{"compound": "ZrNiAs", "space_group": "P63/mmc", "method": "PET-OMat-S (machine-learned potential)", "elastic stiffness constant C44 [GPa]": 85.37, "Poisson's ratio (Voigt–Reuss–Hill average)": 0.289, "polycrystalline longitudinal sound velocity [km s⁻¹]": 5.713, "transverse acoustic velocity vT in polycrystalline form [km s⁻¹]": 3.111, "Debye temperature (elastic) [K]": 408.7}
{"compound": "Zn2ZrO4", "space_group": "Fd-3m", "method": "PBEsol", "static relative permittivity": 13.8}
{"compound": "CuTaO3", "space_group": "R-3c", "method": "PBEsol", "cell volume per atom [Å3/atom]": 10.9}
{"compound": "CdAs2", "space_group": "No. 98", "system": "at 3 gigapascals", "method": "PBEsol", "elastic stiffness constant C33 [GPa]": 111.4, "elastic stiffness constant C44 [GPa]": 35.12, "Poisson's ratio (Voigt–Reuss–Hill average)": 0.358}
{"compound": "Sn2Sc2Te5", "space_group": "No. 164", "method": "r2SCAN", "remark": "doubtful: it includes the strain energy of another functional's geometry", "formation energy from the elements [eV/atom]": -0.86}
{"compound": "ordered Ge0.25Si0.75", "space_group": "No. 187", "system": "-2% biaxial strain parallel to (0001)", "method": "HSE06", "calculated lowest direct bandgap [eV]": 1.806}
{"compound": "GaAl4N5", "space_group": "I-4", "method": "RS-DDH", "calculated lowest direct bandgap [eV]": 5.376}
{"compound": "Mg4RhZn", "space_group": "P4/mmm", "method": "PBEsol", "remark": "doubtful", "polarization-averaged intraband plasma energy [eV]": 5.803, "Drude plasma frequency for light polarized along c [eV]": 5.844}
{"compound": "LaAu2AgZn2", "space_group": "No. 164", "method": "mBEEF", "remark": "doubtful: it includes the strain energy of another functional's geometry", "formation energy from the elements [eV/atom]": -0.56}
{"compound": "MoPdNi2Ge2", "space_group": "No. 99", "system": "uniaxial ε_[001] = -1.5%, ε⊥ = 0", "method": "PBEsol", "softest optical mode frequency at q = 0 (negative if unstable) [cm^-1]": 102.7}
{"compound": "YPd6Zn", "space_group": "No. 123", "method": "MACE-MPA-0 (machine-learned potential)", "softest optical mode frequency at q = 0 (negative if unstable) [cm^-1]": 75.97}
{"compound": "Rb4OCl2", "space_group": "I4/mmm", "method": "PBEsol", "remark": "without LO-TO splitting", "highest optical phonon frequency at Γ [cm^-1]": 252}